{"formula": "NaWMoO₆", "sg": "P4mm", "case": "temperature: 1200", "xc": "PET-MAD, by classical dynamics at 300 K", "linear thermal expansion coefficient at 300 K from molecular dynamics with a universal interatomic potential [×10⁻⁶ K⁻¹]": 12.0}
{"formula": "LuPtSn", "sg": "F4̄3m", "case": "temperature: 1200", "xc": "PET-MAD, by classical dynamics at 300 K", "linear thermal expansion coefficient at 300 K from molecular dynamics with a universal interatomic potential [×10⁻⁶ K⁻¹]": 10.5}
{"formula": "U₃Rh₄Ge₄", "sg": "Immm", "case": "temperature: 1600", "xc": "PET-OMat, by classical dynamics at 300 K", "linear thermal expansion coefficient at 300 K from molecular dynamics with a universal interatomic potential [×10⁻⁶ K⁻¹]": 12.5}
{"formula": "CsAlTiO₄", "sg": "F4̄3m", "case": "temperature: 1200", "xc": "PET-MAD, by classical dynamics at 300 K", "linear thermal expansion coefficient at 300 K from molecular dynamics with a universal interatomic potential [×10⁻⁶ K⁻¹]": -1.1}
{"formula": "U4BC3", "sg": "C2/m", "case": "temperature: 1600", "xc": "PET-OMat, by classical dynamics at 300 K", "linear thermal expansion coefficient at 300 K from molecular dynamics with a universal interatomic potential [×10⁻⁶ K⁻¹]": 6.7}
{"formula": "LiRhZr₂S₆", "sg": "R3̄", "case": "temperature: 800", "xc": "PET-MAD, by classical dynamics at 300 K", "linear thermal expansion coefficient at 300 K from molecular dynamics with a universal interatomic potential [×10⁻⁶ K⁻¹]": 20.1}
{"formula": "LaYOs₄P₄", "sg": "P4/mmm", "case": "temperature: 1600", "xc": "PET-MAD, by classical dynamics at 300 K", "linear thermal expansion coefficient at 300 K from molecular dynamics with a universal interatomic potential [×10⁻⁶ K⁻¹]": 9.6}